Formula  Theory  Remark  Length of the new ruthenium–silicon bond in the first reaction product [angstrom]  Mayer bond order of the new Ru-Si bond in the first product  Ru Hirshfeld charge (first product) [e]
RuOF$_4$ + SiHCl$_3$ → RuO(SiCl$_3$)F$_3$ + HF (silylation, gas phase)  ωB97X-D3(BJ)  a species has a lower, rearranged form  2.41  0.81  0.75